{"formula": "Cu6AsN", "sg": "Fm-3m", "xc": "DFT (r2SCAN)", "electron effective mass m* [m_0]": 0.27}
{"formula": "CdGe2ZnO4", "sg": "Pm", "xc": "DFT (r2SCAN)", "remark": "doubtful", "electron effective mass m* [m_0]": 0.66}
{"formula": "CsGeF3", "sg": "R3c", "xc": "DFT (r2SCAN)", "electron effective mass m* [m_0]": 0.81}
{"formula": "Ge4SSe2Te", "sg": "Cmmm", "xc": "HISS", "remark": "doubtful: the gap is so narrow that the bands may be inverted", "electron effective mass m* [m_0]": 0.10}
{"formula": "MgTa2O6", "sg": "C2/m", "xc": "DFT-PBEsol", "remark": "doubtful", "electron effective mass m* [m_0]": 1.49}
{"formula": "Na2AgScCl6 (sodium silver scandium chloride)", "sg": "R-3", "xc": "PBEsol+SOC", "electron effective mass m* [m_0]": 1.35}
{"formula": "Sc2InF7 (scandium indium fluoride)", "sg": "Cmmm", "xc": "SG4", "electron effective mass m* [m_0]": 2.45}
{"formula": "Al4PAsSb2", "sg": "Pmm2", "xc": "MS1", "remark": "doubtful", "electron effective mass m* [m_0]": 0.33}